DFT results

Calculations on LiBa4B3N6 (space group Im-3m) with r2SCAN0 yield a calculated smallest direct gap of 4.698 eV.
With r2SCAN meta-GGA, we obtain for K2Se (space group Fdd2) a calculated smallest direct gap of 2.513 eV.
Calculations on AlBN2 (space group R3m) (+0.8% uniaxial deformation along [0001]) with r2SCAN meta-GGA yield a lattice constant a of 2.849 Å, a lattice constant c of 14.08 Å, a density of 3.312 g/cm³, a mean distance to the nearest neighbour of 1.647 Å, a shortest distance from Al to its first shell of neighbours of 1.803 Å and a longest distance from Al to its first shell of neighbours of 1.885 Å.
Calculations on ordered Ba0.5Ca0.5As (space group P-6m2) with PET-OMAD-S (machine-learned potential) yield a bulk modulus of 40 GPa.
With r2SCAN meta-GGA, we obtain for MgGaAlSeS2Te (space group P1) a lattice constant a of 5.674 Å, a lattice constant b of 5.930 Å, a lattice constant c of 6.580 Å, a density of 3.633 g/cm³, a mean distance to the nearest neighbour of 2.369 Å and a shortest distance from S to its first shell of neighbours of 2.268 Å.
With r2SCAN meta-GGA, we obtain for CsLaSe2O8 (space group P-3m1) (remark: without LO-TO splitting) a highest zone-center phonon of 971 cm-1.
With SevenNet-0 (machine-learned potential), we obtain for Hf2Ti2C3 (space group I4/mmm) a volume of 13.0 Å³/atom.
With r2SCAN meta-GGA, we obtain for TiPtAg (space group I4mm) a lowest optical phonon at the zone centre (negative if imaginary) of 125.8 cm⁻¹.